DFT results

formula & space group & system & functional & ionisation energy of the slab (vacuum level minus highest occupied level) [eV] & directionally averaged tensile surface stress [N/m] \\
\hline
BaFeF4 & Cmc21 & (100) surface, ending in BaFeF4 over BaFeF4 & r²SCAN+U & 3.80 & 0.6 \\